According to r2SCAN+U, the double perovskite Ca₂CrO₆Sb (001) surface (2 O termination above CrSb and, on the other side, Ca₂O₂ termination above 2 O) has an average surface energy of 1.49 J m-2, an E_SS − E_V (filled surface states) of 0.17 eV, an offset of the empty surface band minimum below the bulk CBM of 0.93 eV and a mean direction-averaged surface stress (tensile positive) of 1.7 N/m. According to DFT-r2SCAN, the Ir₂NZr₄ (100) surface (space group Fd3̄m) (half a layer of Zr termination above Zr) has an average surface energy of 2.16 J m-2 and a mean direction-averaged surface stress (tensile positive) of 2.0 N/m. At the DFT-r2SCAN level, the Al₁₄Ca₁₃ (001) surface (space group C2/m) (half a layer of Ca termination above Al) shows an average surface energy of 0.89 J m-2 and a mean direction-averaged surface stress (tensile positive) of 0.5 N/m. At the DFT-r2SCAN level, the Ge₄In₆Y₁₁ (001) surface (space group I4/mmm) (Ge termination above YIn₄ and, on the other side, 4 Y termination above Y₄In₄Ge₄) shows an average surface energy of 1.18 J m-2 and a mean direction-averaged surface stress (tensile positive) of 1.2 N/m. According to DFT-r2SCAN, the (101) surface of MgTaIr2 (space group I4/mmm) (ending in Mg over Ir and, on the other side, ending in Ir over Ta) has an average surface energy of 2.42 J m-2 and a mean direction-averaged surface stress (tensile positive) of 3.4 N/m. According to DFT-r2SCAN, the Au₄CeSi₂ (001) surface (space group Cmmm) (CeAu₂ termination above Au₂Si₂ and, on the other side, Au₂Si₂ termination above CeAu₂) has an average surface energy of 1.17 J m-2 and a mean direction-averaged surface stress (tensile positive) of 2.2 N/m. At the r2SCAN+rVV10 level, the BaP₂ (101̄) surface (space group P2₁/c) (Ba termination above Ba and P and, on the other side, Ba termination above P) shows an average surface energy of 0.74 J m-2 and a mean direction-averaged surface stress (tensile positive) of 0.8 N/m. According to DFT-r2SCAN, the CuMgPd₂ (111) surface (space group Fm3̄m) (half a layer of Pd termination above Cu and, on the other side, half a layer of Pd termination above Mg) has an average surface energy of 1.72 J m-2 and a mean direction-averaged surface stress (tensile positive) of 1.1 N/m. At the DFT-r2SCAN level, the (001) surface of La3Si2 (space group P4/mbm) (ending in LaSi2 over 2 La and, on the other side, ending in 2 La over LaSi2) shows an average surface energy of 1.01 J m-2 and a mean direction-averaged surface stress (tensile positive) of 1.5 N/m. According to DFT-r2SCAN, the (211) surface of BaRu4Sb12 (space group Im-3) (ending in Sb over Sb and BaRu2 and, on the other side, ending in Sb over Sb and Sb) has an average surface energy of 1.09 J m-2 and a mean direction-averaged surface stress (tensile positive) of 0.4 N/m. At the DFT-r2SCAN level, the (101) surface of Sr3Cu2Sc2O5S2 (space group I4/mmm) (ending in ScO over O and, on the other side, ending in S over Cu) shows an average surface energy of 0.88 J m-2, an offset of the empty surface band minimum below the bulk CBM of 0.40 eV and a mean direction-averaged surface stress (tensile positive) of 1.0 N/m. According to DFT-r2SCAN, the As₃Cr₄ (201̄) surface (space group Cm) (half a layer of Cr termination above As and, on the other side, half a layer of Cr termination above CrAs) has an average surface energy of 0.90 J m-2 and a mean direction-averaged surface stress (tensile positive) of 0.6 N/m.